{"compound": "trigonal ScInN2", "space_group": "P-3m1, no. 164", "method": "DFT-LDA", "electron effective mass m* [m₀]": 0.35}